Ba2IrNiO6 [Fm-3m] by LDA+U -> density of states N(E) averaged over approximately EF ± 0.2 eV 0.583 states/eV per atom, spin polarization P close to the Fermi level 13.34 %, largest local spin magnetic moment μ_spin 1.792 Bohr magnetons
Li8SnGeO8 [Amm2] by LDA+U -> calculated Eg 3.2 eV